Simulation summary

Q: What does MACE-MPA-0 (machine-learned potential) give for Pt3Pd (I4/mmm)?
A: The lowest optical phonon at the zone centre (negative if imaginary) is 91.70 cm⁻¹.

Q: What does rVV10 give for In3GaSe3S (Cm) (+1.5% uniaxial strain along [001])?
A: The energy relative to the unstrained cell is 1.091 meV/atom and the uniaxial stress, positive in tension is 0.818 GPa.

Task: estimate the HSEsol result for full-Heusler VRu2Si (remark: not the ground state).
Answer: net magnetic moment 0.2 μB/atom

Q: What does hybrid DFT (HSE06) give for Nb4AsP3 (Pmm2) (remark: without LO-TO splitting)?
A: The highest zone-center phonon frequency is 394 cm-1.

Q: What does DFT (LDA) give for IrAsTe (Pmn2_1) (-2% biaxial strain in the (100) plane)?
A: The energy relative to the unstrained cell is 14.77 meV/atom and the mean in-plane stress, positive in tension is -6.086 GPa.

Task: estimate the DFT-PBEsol result for CsInW2O8 (P-3m1).
Answer: static dielectric constant 6

Q: What does r2SCAN+SOC give for CaCu2C2 (Fddd)?
A: The volume is 12 Å³/atom.

Task: estimate the DFT (r2SCAN) result for B5P3Sb2 (R3m) (+1% biaxial strain in the (0001) plane).
Answer: volume 14 Å³/atom

Q: What does DFT-PBEsol give for zircon-type HfSiO4 (-2% biaxial strain in the (110) plane)?
A: The energy relative to the unstrained cell is 9.346 meV/atom and the mean in-plane stress, positive in tension is -7.033 GPa.

Task: estimate the LDA+U+SOC result for YPt5Al2 (I4/mmm).
Answer: calculated band gap 0.0 eV

Task: estimate the hybrid DFT (HSE06) result for RhIn2 (Fm-3m) (on the lattice of AuIn2).
Answer: lowest optical phonon at the zone centre (negative if imaginary) 106.8 cm⁻¹

Q: What does SevenNet-0 (machine-learned potential) give for BaAg2SiSe4 (I-42m)?
A: The volume is 27 Å³/atom.

Q: What does DFT (r2SCAN) give for Cs3KLi2P2 (Pm) (+1.12% shear strain between [001] and [010])?
A: The static dielectric constant is 15.

Task: estimate the DFT-PBEsol result for TiHfSSe3 (P3m1) (remark: doubtful: it includes the strain energy of another functional's geometry).
Answer: formation energy -1.3 eV/atom

Task: estimate the DFT (LDA) result for LaSb2O4I (P4/mmm).
Answer: formation energy -2.3 eV/atom

Task: estimate the GFN1-xTB (tight binding) result for In5As4Sb (R3m) (at 2 GPa).
Answer: lowest optical phonon at the zone centre (negative if imaginary) -29.63 cm⁻¹

Q: What does PET-MAD-S 1.6+D3(BJ) (machine-learned potential) give for Al4TeSeS2 (R3m)?
A: The volume is 25 Å³/atom.

Q: What does PET-OMat-S (machine-learned potential) give for Sc4PtIr3 (I4/mmm)?
A: The lowest optical phonon at the zone centre (negative if imaginary) is 84.18 cm⁻¹.

Q: What does MACE-MPA-0 (machine-learned potential) give for LuY3Ag2 (P4/mmm) (remark: without LO-TO splitting)?
A: The highest zone-center phonon frequency is 118 cm-1.

Q: What does MACE-MPA-0 (machine-learned potential) give for BaSr2Lu4O9 (R3)?
A: The elastic Debye temperature is 369.4 K.

Task: estimate the DFT-PBEsol result for CaYCdAg (F-43m).
Answer: density of states within about 0.2 eV of the Fermi level 0.714 states/eV per atom, mean Fermi velocity 4.682 10⁵ m/s, shear modulus (Hill average) 24.72 GPa, Young's modulus (Hill average) 64.40 GPa, elastic constant C11 74.77 GPa and elastic constant C12 44.19 GPa

Q: What does DFT (LDA) give for ZnSnS3 (R-3)?
A: The calculated band gap is 1.1 eV.

Task: estimate the optPBE-vdW result for Ti3CuAl2 (P4/mmm).
Answer: elastic constant C33 156.1 GPa, elastic constant C44 96.61 GPa, Drude plasma energy (mean over directions) 3.479 eV, Drude plasma energy (in the basal plane) 3.715 eV, Drude plasma energy (along c) 2.951 eV and resistivity times mean free path, ρλ (mean over directions) 12.92 10⁻¹⁶ Ω m²

Q: What does DFT (LDA) give for PbCl4 (I-42m) (remark: without LO-TO splitting)?
A: The highest zone-center phonon frequency is 331 cm-1.

Task: estimate the DFT (r2SCAN) result for FrAlTe2 (P63/mmc).
Answer: formation energy -0.7 eV/atom

Q: What does r2SCAN+D3(BJ) give for CaY2SnO6 (R3) (remark: without LO-TO splitting)?
A: The highest zone-center phonon frequency is 610 cm-1.

Task: estimate the LDA (VWN) result for Al2PSb (Pmc2_1).
Answer: calculated band gap 0.8 eV

Task: estimate the SevenNet-l3i5 (machine-learned potential) result for CrP (Cmcm).
Answer: lowest optical phonon at the zone centre (negative if imaginary) 148.8 cm⁻¹

Q: What does MACE-MPA-0 (machine-learned potential) give for Co3Al (Fm-3m) (remark: without LO-TO splitting)?
A: The highest zone-center phonon frequency is 313 cm-1.

Q: What does PET-OMat-S (machine-learned potential) give for TiNbMo2 (Pm)?
A: The volume is 16 Å³/atom.

Q: What does DFT (LDA) give for Ge2Si3C2 (R3m) (at 2 GPa)?
A: The density of states within about 0.4 eV of the Fermi level is 0.146 states/eV per atom.

Q: What does rMS-RPBEl give for PtGe2 (Fm-3m) (remark: doubtful)?
A: The density of states within about 0.4 eV of the Fermi level is 0.373 states/eV per atom.